Calculated properties

Compound  Symmetry  Method  Result
tetragonal Pd2SBr2  I41/amd  r2SCAN+rVV10  density 4.70 g/cm^3; energy above the convex hull of competing phases 62 meV/atom; cohesive energy E_c 3.35 eV/atom
rhombohedral Sc2CS  R-3m  r2SCAN+rVV10  density 3.67 g/cm^3; cohesive energy E_c 6.39 eV/atom; DOS(E_F) 0.032 per eV per atom
PtZnSi  Pnma  r2SCAN  density 10.54 g/cm^3; energy above the convex hull of competing phases 87 meV/atom; cohesive energy E_c 4.38 eV/atom; DOS(E_F) 0.31 per eV per atom
BaZnS2  Cmc21  r2SCAN+rVV10  density 4.54 g/cm^3; cohesive energy E_c 4.22 eV/atom
AgInSiTe4  I-4  r2SCAN+rVV10  density 5.72 g/cm^3; energy above the convex hull of competing phases -7 meV/atom; cohesive energy E_c 3.19 eV/atom
tetragonal LaW3O9  P4/mmm  r2SCAN  density 7.89 g/cm^3; energy above the convex hull of competing phases 68 meV/atom; cohesive energy E_c 6.65 eV/atom; DOS(E_F) 0.22 per eV per atom
triclinic Bi(HF2)F4  P-1  r2SCAN+rVV10  density 5.41 g/cm^3; cohesive energy E_c 3.17 eV/atom
orthorhombic zinc selenate (ZnSeO4)  Cmcm  r2SCAN  density 4.75 g/cm^3; energy above the convex hull of competing phases -34 meV/atom; cohesive energy E_c 3.59 eV/atom